Calculated properties

Crystal; Case; Theory; Remark; Result
homogeneous gas reaction in which TiH3Cl and SiH4 swap ligands to yield TiH4 and SiH3Cl; -; transition-state theory with Eckart tunneling on PBE0-D3(BJ)//ωB97X-D3(BJ); not checked against measurements; "log10 of the rate constant in cm³ molecule⁻¹ s⁻¹ (100 °C, high-pressure limit) -27.6; log10 of the rate constant in cm³ molecule⁻¹ s⁻¹ (200 °C, high-pressure limit) -23.7; log10 of the rate constant in cm³ molecule⁻¹ s⁻¹ (300 °C, high-pressure limit) -21.3; log10 of the rate constant in cm³ molecule⁻¹ s⁻¹ (400 °C, high-pressure limit) -19.6"
the gas-phase protolysis Nb(NH2)Cl4 + NH3 → Nb(NH2)2Cl3 + HCl; -; transition-state theory with Eckart tunneling on PBE0-D3(BJ)//ωB97X-D3(BJ); "the same calculation in ωB97M-V missed its lab check on rates; a lower saddle may exist"; "log10 of the rate constant in cm³ molecule⁻¹ s⁻¹ (100 °C, high-pressure limit) -20.3; log10 of the rate constant in cm³ molecule⁻¹ s⁻¹ (200 °C, high-pressure limit) -18.8; log10 of the rate constant in cm³ molecule⁻¹ s⁻¹ (300 °C, high-pressure limit) -17.8; log10 of the rate constant in cm³ molecule⁻¹ s⁻¹ (400 °C, high-pressure limit) -17.1"
the gas-phase silylation Pt(MeCp)(CH3)3 + Si2Cl6 → Pt(SiCl3)(MeCp)(CH3)2 + SiCl3CH3; -; transition-state theory with Eckart tunneling on PBE0-D3(BJ)//ωB97X-D3(BJ); "not checked against measurements; part of the path wasn't followed, so the barrier may be higher; a far lower saddle may exist"; "log10 of the rate constant in cm³ molecule⁻¹ s⁻¹ (100 °C, high-pressure limit) -44.6; log10 of the rate constant in cm³ molecule⁻¹ s⁻¹ (200 °C, high-pressure limit) -38.7; log10 of the rate constant in cm³ molecule⁻¹ s⁻¹ (300 °C, high-pressure limit) -34.8; log10 of the rate constant in cm³ molecule⁻¹ s⁻¹ (400 °C, high-pressure limit) -32.1"
gas-phase reaction VCl4 + CH3OH → V(CH3O)Cl3 + HCl; -; transition-state theory with Eckart tunneling on PBE0-D3(BJ)//ωB97X-D3(BJ); the same calculation in ωB97M-V missed its lab check on rates; "log10 of the rate constant in cm³ molecule⁻¹ s⁻¹ (100 °C, high-pressure limit) -15.1; log10 of the rate constant in cm³ molecule⁻¹ s⁻¹ (200 °C, high-pressure limit) -14.8; log10 of the rate constant in cm³ molecule⁻¹ s⁻¹ (300 °C, high-pressure limit) -14.5; log10 of the rate constant in cm³ molecule⁻¹ s⁻¹ (400 °C, high-pressure limit) -14.3"
gas-phase reaction GaH(CH3)2 + H2 → GaH2(CH3) + CH4; -; transition-state theory with Eckart tunneling on r2SCAN-D4//ωB97X-D3(BJ); the same calculation in ωB97M-V missed its lab check on rates; "log10 of the rate constant in cm³ molecule⁻¹ s⁻¹ (100 °C, high-pressure limit) -27.3; log10 of the rate constant in cm³ molecule⁻¹ s⁻¹ (200 °C, high-pressure limit) -24.2; log10 of the rate constant in cm³ molecule⁻¹ s⁻¹ (300 °C, high-pressure limit) -22.1; log10 of the rate constant in cm³ molecule⁻¹ s⁻¹ (400 °C, high-pressure limit) -20.6"
the gas-phase abstraction Rh(EtCp)(chd) + OH → Rh(cyclo[C(CHCH3)CHCHCHCH])(chd) + H2O; chd: 1,3-cyclohexadiene; transition-state theory with Eckart tunneling on PW6B95-D3(BJ)//ωB97X-D3(BJ); "not checked against measurements; a lower saddle may exist; overstated, as the saddle lies below the reactants"; "log10 of the rate constant in cm³ molecule⁻¹ s⁻¹ (100 °C, high-pressure limit) -10.9; log10 of the rate constant in cm³ molecule⁻¹ s⁻¹ (200 °C, high-pressure limit) -11.3; log10 of the rate constant in cm³ molecule⁻¹ s⁻¹ (300 °C, high-pressure limit) -11.6; log10 of the rate constant in cm³ molecule⁻¹ s⁻¹ (400 °C, high-pressure limit) -11.7"
the gas-phase abstraction Ru(cymene)(tmm) + F → Ru(cyclo[C(C(CH3)2)CHCHC(CH3)CHCH])(tmm) + HF; cymene: p-cymene, tmm: trimethylenemethane; transition-state theory with Eckart tunneling on PW6B95-D3(BJ)//ωB97X-D3(BJ); "not checked against measurements; in ωB97M-V at 300 °C it's limited by collisions, so only an upper bound; overstated, as the saddle lies below the reactants"; "log10 of the rate constant in cm³ molecule⁻¹ s⁻¹ (100 °C, high-pressure limit) -9.3; log10 of the rate constant in cm³ molecule⁻¹ s⁻¹ (200 °C, high-pressure limit) -9.2; log10 of the rate constant in cm³ molecule⁻¹ s⁻¹ (300 °C, high-pressure limit) -9.2; log10 of the rate constant in cm³ molecule⁻¹ s⁻¹ (400 °C, high-pressure limit) -9.2"
gas-phase reaction SnCl2 + PH3 → Sn(PH2)Cl + HCl; -; transition-state theory with Eckart tunneling on CCSD(T)//ωB97X-D3(BJ); "the same calculation in ωB97M-V missed its lab check on rates; its basis overbinds saddles with such heavy atoms, so the barrier is probably too low"; "log10 of the rate constant in cm³ molecule⁻¹ s⁻¹ (100 °C, high-pressure limit) -25.5; log10 of the rate constant in cm³ molecule⁻¹ s⁻¹ (200 °C, high-pressure limit) -22.9; log10 of the rate constant in cm³ molecule⁻¹ s⁻¹ (300 °C, high-pressure limit) -21.1; log10 of the rate constant in cm³ molecule⁻¹ s⁻¹ (400 °C, high-pressure limit) -19.8"
gas-phase reaction BF(CH3)2 + HF → BF2CH3 + CH4; -; transition-state theory with Eckart tunneling on PW6B95-D3(BJ)//ωB97X-D3(BJ); the same calculation in ωB97M-V missed its lab check on rates; "log10 of the rate constant in cm³ molecule⁻¹ s⁻¹ (100 °C, high-pressure limit) -25.6; log10 of the rate constant in cm³ molecule⁻¹ s⁻¹ (200 °C, high-pressure limit) -22.9; log10 of the rate constant in cm³ molecule⁻¹ s⁻¹ (300 °C, high-pressure limit) -21.2; log10 of the rate constant in cm³ molecule⁻¹ s⁻¹ (400 °C, high-pressure limit) -19.9"
gas-phase reaction PtClF(CO)2 + HF → PtF2(CO)2 + HCl; -; transition-state theory with Eckart tunneling on r2SCAN-D4//ωB97X-D3(BJ); the same calculation in ωB97M-V missed its lab check on rates; "log10 of the rate constant in cm³ molecule⁻¹ s⁻¹ (100 °C, high-pressure limit) -22.7; log10 of the rate constant in cm³ molecule⁻¹ s⁻¹ (200 °C, high-pressure limit) -20.7; log10 of the rate constant in cm³ molecule⁻¹ s⁻¹ (300 °C, high-pressure limit) -19.4; log10 of the rate constant in cm³ molecule⁻¹ s⁻¹ (400 °C, high-pressure limit) -18.5"
gas-phase ligand exchange Rh(hfac)(CO)2 + SiH2Cl2 → RhCl(CO)2 + SiH2ClOC(CF3)(CHC(CF3)(O)); hfac: hexafluoroacetylacetonate; transition-state theory with Eckart tunneling on ωB97M-V//ωB97X-D3(BJ); "not checked against measurements; a lower saddle may exist"; "log10 of the rate constant in cm³ molecule⁻¹ s⁻¹ (100 °C, high-pressure limit) -28.2; log10 of the rate constant in cm³ molecule⁻¹ s⁻¹ (200 °C, high-pressure limit) -25.5; log10 of the rate constant in cm³ molecule⁻¹ s⁻¹ (300 °C, high-pressure limit) -23.7; log10 of the rate constant in cm³ molecule⁻¹ s⁻¹ (400 °C, high-pressure limit) -22.5"
gas-phase addition W((CH3)3CN)2(N(CH3)2)2 + NH3 → W((CH3)3CNH)((CH3)3CN)(N(CH3)2)2(NH2); -; transition-state theory with Eckart tunneling on PBE0-D3(BJ)//ωB97X-D3(BJ); "not checked against measurements; may be far slower at low pressure"; "log10 of the rate constant in cm³ molecule⁻¹ s⁻¹ (100 °C, high-pressure limit) -26.0; log10 of the rate constant in cm³ molecule⁻¹ s⁻¹ (200 °C, high-pressure limit) -23.7; log10 of the rate constant in cm³ molecule⁻¹ s⁻¹ (300 °C, high-pressure limit) -22.1; log10 of the rate constant in cm³ molecule⁻¹ s⁻¹ (400 °C, high-pressure limit) -20.9"
the gas-phase protolysis GeH4 + HBr → GeH3Br + H2; -; transition-state theory with Eckart tunneling on ωB97M-V//ωB97X-D3(BJ); this method missed its lab check on rates; "log10 of the rate constant in cm³ molecule⁻¹ s⁻¹ (100 °C, high-pressure limit) -34.7; log10 of the rate constant in cm³ molecule⁻¹ s⁻¹ (200 °C, high-pressure limit) -29.8; log10 of the rate constant in cm³ molecule⁻¹ s⁻¹ (300 °C, high-pressure limit) -26.6; log10 of the rate constant in cm³ molecule⁻¹ s⁻¹ (400 °C, high-pressure limit) -24.3"
the gas-phase protolysis Ga(CH3)2I + HI → Ga(CH3)I2 + CH4; -; transition-state theory with Eckart tunneling on PW6B95-D3(BJ)//ωB97X-D3(BJ); the same calculation in ωB97M-V missed its lab check on rates; "log10 of the rate constant in cm³ molecule⁻¹ s⁻¹ (100 °C, high-pressure limit) -18.3; log10 of the rate constant in cm³ molecule⁻¹ s⁻¹ (200 °C, high-pressure limit) -17.2; log10 of the rate constant in cm³ molecule⁻¹ s⁻¹ (300 °C, high-pressure limit) -16.5; log10 of the rate constant in cm³ molecule⁻¹ s⁻¹ (400 °C, high-pressure limit) -15.9"
gas-phase insertion Pt(MeCp)(CH3)3 + SiHCl → Pt(SiHClCH3)(MeCp)(CH3)2; -; transition-state theory with Eckart tunneling on PBE0-D3(BJ)//ωB97X-D3(BJ); "the same calculation in ωB97M-V missed its lab check on rates; may be far slower at low pressure"; "log10 of the rate constant in cm³ molecule⁻¹ s⁻¹ (100 °C, high-pressure limit) -14.9; log10 of the rate constant in cm³ molecule⁻¹ s⁻¹ (200 °C, high-pressure limit) -15.1; log10 of the rate constant in cm³ molecule⁻¹ s⁻¹ (300 °C, high-pressure limit) -15.1; log10 of the rate constant in cm³ molecule⁻¹ s⁻¹ (400 °C, high-pressure limit) -15.1"
homogeneous gas reaction in which WOF4 and In(CH3)3 swap ligands to yield WO(CH3)F3 and In(CH3)2F; -; transition-state theory with Eckart tunneling on r2SCAN-D4//ωB97X-D3(BJ); not checked against measurements; "log10 of the rate constant in cm³ molecule⁻¹ s⁻¹ (100 °C, high-pressure limit) -17.1; log10 of the rate constant in cm³ molecule⁻¹ s⁻¹ (200 °C, high-pressure limit) -16.6; log10 of the rate constant in cm³ molecule⁻¹ s⁻¹ (300 °C, high-pressure limit) -16.3; log10 of the rate constant in cm³ molecule⁻¹ s⁻¹ (400 °C, high-pressure limit) -16.1"
formation of Rh(CO)2 and GeH3Cl from RhCl(CO)2 and GeH3 via gas-phase abstraction; -; transition-state theory with Eckart tunneling on CCSD(T)//ωB97X-D3(BJ); "not checked against measurements; in ωB97M-V at 300 °C it's limited by collisions, so only an upper bound; overstated, as the saddle lies below the reactants; its basis overbinds saddles with such heavy atoms, so the barrier is probably too low"; "log10 of the rate constant in cm³ molecule⁻¹ s⁻¹ (100 °C, high-pressure limit) -9.5; log10 of the rate constant in cm³ molecule⁻¹ s⁻¹ (200 °C, high-pressure limit) -9.5; log10 of the rate constant in cm³ molecule⁻¹ s⁻¹ (300 °C, high-pressure limit) -9.4; log10 of the rate constant in cm³ molecule⁻¹ s⁻¹ (400 °C, high-pressure limit) -9.4"
gas-phase ligand exchange Cu(iPr-amd) + SiH2Cl2 → CuH + SiHCl2N(C(CH3)(NCH(CH3)2))(CH(CH3)2); iPr-amd: N,N'-diisopropylacetamidinate; transition-state theory with Eckart tunneling on ωB97M-V//ωB97X-D3(BJ); "not checked against measurements; overstated, as the saddle lies below the reactants"; "log10 of the rate constant in cm³ molecule⁻¹ s⁻¹ (100 °C, high-pressure limit) -15.9; log10 of the rate constant in cm³ molecule⁻¹ s⁻¹ (200 °C, high-pressure limit) -15.9; log10 of the rate constant in cm³ molecule⁻¹ s⁻¹ (300 °C, high-pressure limit) -15.9; log10 of the rate constant in cm³ molecule⁻¹ s⁻¹ (400 °C, high-pressure limit) -15.9"
gas-phase protolysis Ni(EtCp)2 + HI → Ni(EtCp)I + EtCpH; EtCpH: 1-ethylcyclopentadiene; transition-state theory with Eckart tunneling on ωB97M-V//ωB97X-D3(BJ); this method missed its lab check on rates; "log10 of the rate constant in cm³ molecule⁻¹ s⁻¹ (100 °C, high-pressure limit) -21.9; log10 of the rate constant in cm³ molecule⁻¹ s⁻¹ (200 °C, high-pressure limit) -20.3; log10 of the rate constant in cm³ molecule⁻¹ s⁻¹ (300 °C, high-pressure limit) -19.2; log10 of the rate constant in cm³ molecule⁻¹ s⁻¹ (400 °C, high-pressure limit) -18.4"
gas-phase oxidative addition Ir(C2H4)Cp + CH4 → IrH(C2H4)(CH3)Cp; -; transition-state theory with Eckart tunneling on ωB97M-V//ωB97X-D3(BJ); "this method missed its lab check on rates; overstated, as the saddle lies below the reactants; may be far slower at low pressure"; "log10 of the rate constant in cm³ molecule⁻¹ s⁻¹ (100 °C, high-pressure limit) -9.8; log10 of the rate constant in cm³ molecule⁻¹ s⁻¹ (200 °C, high-pressure limit) -10.4; log10 of the rate constant in cm³ molecule⁻¹ s⁻¹ (300 °C, high-pressure limit) -10.8; log10 of the rate constant in cm³ molecule⁻¹ s⁻¹ (400 °C, high-pressure limit) -11.1"
gas-phase reaction SnCl2I2 + HI → SnClI3 + HCl; -; transition-state theory with Eckart tunneling on r2SCAN-D4//ωB97X-D3(BJ); the same calculation in ωB97M-V missed its lab check on rates; "log10 of the rate constant in cm³ molecule⁻¹ s⁻¹ (100 °C, high-pressure limit) -21.6; log10 of the rate constant in cm³ molecule⁻¹ s⁻¹ (200 °C, high-pressure limit) -20.0; log10 of the rate constant in cm³ molecule⁻¹ s⁻¹ (300 °C, high-pressure limit) -18.8; log10 of the rate constant in cm³ molecule⁻¹ s⁻¹ (400 °C, high-pressure limit) -18.0"
homogeneous gas reaction in which PtHCl(CO)2 and SiH4 swap ligands to yield PtH2(CO)2 and SiH3Cl; -; transition-state theory with Eckart tunneling on PW6B95-D3(BJ)//ωB97X-D3(BJ); not checked against measurements; "log10 of the rate constant in cm³ molecule⁻¹ s⁻¹ (100 °C, high-pressure limit) -23.9; log10 of the rate constant in cm³ molecule⁻¹ s⁻¹ (200 °C, high-pressure limit) -21.7; log10 of the rate constant in cm³ molecule⁻¹ s⁻¹ (300 °C, high-pressure limit) -20.3; log10 of the rate constant in cm³ molecule⁻¹ s⁻¹ (400 °C, high-pressure limit) -19.2"
the gas-phase abstraction Al(C2H5)3 + CF3 → Al(C2H4)(C2H5)2 + CHF3; -; transition-state theory with Eckart tunneling on ωB97M-V//ωB97X-D3(BJ); -; "log10 of the rate constant in cm³ molecule⁻¹ s⁻¹ (100 °C, high-pressure limit) -16.1; log10 of the rate constant in cm³ molecule⁻¹ s⁻¹ (200 °C, high-pressure limit) -15.8; log10 of the rate constant in cm³ molecule⁻¹ s⁻¹ (300 °C, high-pressure limit) -15.6; log10 of the rate constant in cm³ molecule⁻¹ s⁻¹ (400 °C, high-pressure limit) -15.4"
gas-phase ligand exchange Cu(hfac)(cod) + AlH3 → CuH(cod) + AlH2(hfac); cod: 1,5-cyclooctadiene, hfac: hexafluoroacetylacetonate; transition-state theory with Eckart tunneling on PBE0-D3(BJ)//ωB97X-D3(BJ); "not checked against measurements; in ωB97M-V at 300 °C it's limited by collisions, so only an upper bound; overstated, as the saddle lies below the reactants"; "log10 of the rate constant in cm³ molecule⁻¹ s⁻¹ (100 °C, high-pressure limit) -9.4; log10 of the rate constant in cm³ molecule⁻¹ s⁻¹ (200 °C, high-pressure limit) -9.3; log10 of the rate constant in cm³ molecule⁻¹ s⁻¹ (300 °C, high-pressure limit) -9.3; log10 of the rate constant in cm³ molecule⁻¹ s⁻¹ (400 °C, high-pressure limit) -9.3"
the gas-phase ligand exchange RuCl4 + Al(C2H5)3 → Ru(C2H5)Cl3 + Al(C2H5)2Cl; -; transition-state theory with Eckart tunneling on PW6B95-D3(BJ)//ωB97X-D3(BJ) (ωB97X-V for some structures); "not checked against measurements; a ground state's spin is unsure; part of the path wasn't followed, so the barrier may be higher; overstated, as the saddle lies below the reactants"; "log10 of the rate constant in cm³ molecule⁻¹ s⁻¹ (100 °C, high-pressure limit) -10.2; log10 of the rate constant in cm³ molecule⁻¹ s⁻¹ (200 °C, high-pressure limit) -11.2; log10 of the rate constant in cm³ molecule⁻¹ s⁻¹ (300 °C, high-pressure limit) -11.8; log10 of the rate constant in cm³ molecule⁻¹ s⁻¹ (400 °C, high-pressure limit) -12.3"
O-atom transfer Co(CH2CHCH2)(CO)2(g) + N2O(g) → CoO(CH2CHCH2)(CO)2(g) + N2(g); -; transition-state theory with Eckart tunneling on PBE0-D3(BJ)//ωB97X-D3(BJ); "the same calculation in ωB97M-V missed its lab check on rates; needs a change of spin, so may be far slower; another path, which needs no crossing of spins, may set the rate; a far lower saddle may exist"; "log10 of the rate constant in cm³ molecule⁻¹ s⁻¹ (100 °C, triplet path, high-pressure limit) -30.1; log10 of the rate constant in cm³ molecule⁻¹ s⁻¹ (200 °C, triplet path, high-pressure limit) -26.4; log10 of the rate constant in cm³ molecule⁻¹ s⁻¹ (300 °C, triplet path, high-pressure limit) -23.9; log10 of the rate constant in cm³ molecule⁻¹ s⁻¹ (400 °C, triplet path, high-pressure limit) -22.1"
gas-phase reaction AlH(CH3)2 + HBr → AlH(CH3)Br + CH4; -; transition-state theory with Eckart tunneling on r2SCAN-D4//ωB97X-D3(BJ); the same calculation in ωB97M-V missed its lab check on rates; "log10 of the rate constant in cm³ molecule⁻¹ s⁻¹ (100 °C, high-pressure limit) -11.0; log10 of the rate constant in cm³ molecule⁻¹ s⁻¹ (200 °C, high-pressure limit) -11.4; log10 of the rate constant in cm³ molecule⁻¹ s⁻¹ (300 °C, high-pressure limit) -11.6; log10 of the rate constant in cm³ molecule⁻¹ s⁻¹ (400 °C, high-pressure limit) -11.7"
the gas-phase abstraction Co(EtCp)2 + OH → Co(cyclo[C(CHCH3)CHCHCHCH])(EtCp) + H2O; -; transition-state theory with Eckart tunneling on PBE0-D3(BJ)//ωB97X-D3(BJ); "not checked against measurements; overstated, as the saddle lies below the reactants"; "log10 of the rate constant in cm³ molecule⁻¹ s⁻¹ (100 °C, high-pressure limit) -9.3; log10 of the rate constant in cm³ molecule⁻¹ s⁻¹ (200 °C, high-pressure limit) -9.2; log10 of the rate constant in cm³ molecule⁻¹ s⁻¹ (300 °C, high-pressure limit) -9.3; log10 of the rate constant in cm³ molecule⁻¹ s⁻¹ (400 °C, high-pressure limit) -9.4"
the gas-phase ligand exchange MoOCl3 + SiH2Cl2 → MoH(O)Cl2 + SiHCl3; -; transition-state theory with Eckart tunneling on r2SCAN-D4//ωB97X-D3(BJ); not checked against measurements; "log10 of the rate constant in cm³ molecule⁻¹ s⁻¹ (100 °C, high-pressure limit) -22.4; log10 of the rate constant in cm³ molecule⁻¹ s⁻¹ (200 °C, high-pressure limit) -21.0; log10 of the rate constant in cm³ molecule⁻¹ s⁻¹ (300 °C, high-pressure limit) -20.1; log10 of the rate constant in cm³ molecule⁻¹ s⁻¹ (400 °C, high-pressure limit) -19.5"
gas-phase reaction Ga(CH3O)(CH3)2 + CH3OH → Ga(CH3O)2(CH3) + CH4; -; transition-state theory with Eckart tunneling on PBE0-D3(BJ)//ωB97X-D3(BJ); the same calculation in ωB97M-V missed its lab check on rates; "log10 of the rate constant in cm³ molecule⁻¹ s⁻¹ (100 °C, high-pressure limit) -20.5; log10 of the rate constant in cm³ molecule⁻¹ s⁻¹ (200 °C, high-pressure limit) -19.3; log10 of the rate constant in cm³ molecule⁻¹ s⁻¹ (300 °C, high-pressure limit) -18.5; log10 of the rate constant in cm³ molecule⁻¹ s⁻¹ (400 °C, high-pressure limit) -17.8"
gas-phase addition reaction Rh[MeC(NMe)2](CO)2 + HI → RhH[MeC(NMe)2]I(CO)2; Me-amd: N,N'-dimethylacetamidinate; transition-state theory with Eckart tunneling on PBE0-D3(BJ)//ωB97X-D3(BJ); "the same calculation in ωB97M-V missed its lab check on rates; may be far slower at low pressure"; "log10 of the rate constant in cm³ molecule⁻¹ s⁻¹ (100 °C, high-pressure limit) -14.6; log10 of the rate constant in cm³ molecule⁻¹ s⁻¹ (200 °C, high-pressure limit) -14.5; log10 of the rate constant in cm³ molecule⁻¹ s⁻¹ (300 °C, high-pressure limit) -14.3; log10 of the rate constant in cm³ molecule⁻¹ s⁻¹ (400 °C, high-pressure limit) -14.2"
gas-phase protolysis Hf(N(CH3)2)3Cp + CH3OH → Hf(N(CH3)2)3(CH3O) + CpH; -; transition-state theory with Eckart tunneling on ωB97M-V//ωB97X-D3(BJ); "this method missed its lab check on rates; part of the path wasn't followed, so the barrier may be higher"; "log10 of the rate constant in cm³ molecule⁻¹ s⁻¹ (100 °C, high-pressure limit) -22.3; log10 of the rate constant in cm³ molecule⁻¹ s⁻¹ (200 °C, high-pressure limit) -20.8; log10 of the rate constant in cm³ molecule⁻¹ s⁻¹ (300 °C, high-pressure limit) -19.7; log10 of the rate constant in cm³ molecule⁻¹ s⁻¹ (400 °C, high-pressure limit) -19.0"